As substituting for Si at the Σ9 (221)[1-10] symmetric tilt grain boundary in fluorite CoSi2, Si substitutional site, 2.0 Å off the boundary plane, 1 solute/1.27 nm² / r2SCAN meta-GGA (remark: not checked against measurements) / segregation energy from a substitutional site in bulk CoSi2 (negative if bound) -0.20 eV